Compound; Symmetry; System; Method; Result
HfZrCr4N6; P3m1; -; RPBE; "N(E) within ~0.4 eV of EF 0.358 states/eV per atom; near-EF spin polarization 12.37 %; maximum spin magnetic moment on a single atom 2.667 μB"
Ta2ReMoS8; Pmm2; -; LDA; N(E) within ~0.4 eV of EF 0.472 states/eV per atom
TaNb5As2P4; Imm2; ε_[001] = +0.5%, uniaxial; GGA-PBEsol; "N(E) within ~0.4 eV of EF 0.267 states/eV per atom; ΔE vs. the undeformed cell 0.199 meV per atom; tension-positive uniaxial stress 1.008 GPa"
NiSe2 (nickel diselenide); Pa-3; -; r²SCAN; N(E) within ~0.4 eV of EF 0.595 states/eV per atom